Computed values

r²SCAN with spin-orbit coupling, by independent particles and with the shift to HSE06's gap run on InGa2Se3 (Cm), gap: HSE06, wavelength: 589, thickness: 500 (remark: rough) finished: absorption coefficient at 589 nm with SOC = 0.70 per μm